Simulation summary

Calculations on WSe2 in P63/mmc with HSE06+D3 yield a magnetic moment of 0.00 μ_B/atom. Calculations on the (10-11) surface of Sc6Mg3O in R-3m with r²SCAN yield an adsorption energy of the undissociated H2 molecule with the r²SCAN meta-GGA of -0.22 eV. Calculations on Cd16Be7SnO24 in Pm, no. 6 with r²SCANh yield a calculated bandgap energy of 0.00 eV. Calculations on the (100) NpGe3 surface in Pm-3m, no. 221 (slab: large) with r²SCAN yield a DFT-r2SCAN adsorption energy of atomic sulfur of -1.81 eV. With r²SCAN, we obtain for Ta5Ru6Rh in Immm a magnetic moment of 0.00 μ_B/atom. Calculations on Ni2Te in P-3m1, no. 164 with r²SCAN+rVV10 yield an area-normalized exfoliation energy of 27.9 meV/Å^2 and an E_exf (no vdW term) of 7.85 meV/Å^2. With r²SCAN, we obtain for a neutral oxygen vacancy in α-Li2IrO3 in C2/m, no. 12 (O-rich growth conditions) a formation energy E_f of 3.31 eV. Calculations on Ti2Pd9Tl in P4/mmm, no. 123 with r²SCAN yield a calculated bandgap energy of 0.00 eV.